diamond cubic silicon in Fd-3m, point defect W_i, charge +1, spin 1/2, about C3v symmetry, nucleus: Si with 4 Si at 2.35 to 2.36 Å, 4.53 Å from the atom with the most spin, mean of 3 alike
functional: DD-PBE0 on HSE06 geometries
remark: sensitive to the k-mesh; the isotropic part lacks core polarization
Si-29 contact hyperfine constant: -9.06 MHz
anisotropic part b of the silicon-29 hyperfine interaction (where A∥ = a + 2b): -0.43 MHz